First-principles data

Q: What does PBEsol ΔSCF on HSE06 geometries give for a Hf atom (bonded to 5 O at 1.96 to 2.17 Å; 1.9 Å from the defect's centre; 1.7 Å into the monoclinic HfO2 from the interface) at an O vacancy (charge +1; spin moment 1 μB; 0.8 Å into the monoclinic HfO2 from the interface) in a stack of HfO2 (monoclinic, (001) orientation) on SiO2 (amorphous) (remark: atoms' shifts narrowly missed their lab check; one small model of the interface; the frozen core made Hf's shifts 21% too large in test molecules)?
A: The initial-state term of ΔE_B(Hf 4f) relative to the mean E_B inside defect-free monoclinic HfO2 is 0.49 eV and the final-state term of ΔE_B(Hf 4f) relative to the mean E_B inside defect-free monoclinic HfO2 is -0.18 eV.